Compound, Symmetry, Functional, ⟨q_Bader⟩(La) [e], ⟨q_Bader⟩(Au) [e], ⟨q_Bader⟩(Zn) [e], ⟨q_Bader⟩(Ge) [e]
tetragonal Au3Ge4La2Zn, P-4m2, r²SCAN, 1.62, -1.00, 0.14, -0.09